A Zn atom (with a share of the trapped electrons; neighbours O at 1.94, 1.98 and 2.02 Å; nearest metal In at 2.80 Å; 2.51 Å from the defect) at interstitial H (charge -1; as a hydroxyl; nearest metals In at 2.3 Å, Zn at 2.4 Å, In at 2.5 Å, Zn at 2.5 Å and In at 2.7 Å) in non-crystalline In–Ga–Zn oxide with [In]:[Ga]:[Zn] = 4:1:1 was studied in LAK ΔSCF on r2SCAN geometries (remark: not checked against measurements; a learned potential made the glass; it may ionize in a larger cell; metals trap two of the electrons, and in HSE06 such forms are almost never as stable as charge +1; without the cell's charged background, about 0.2 eV higher per unit of positive charge), where its ΔEB(Zn 2p) with respect to the pristine-film Zn average equals -0.51 eV.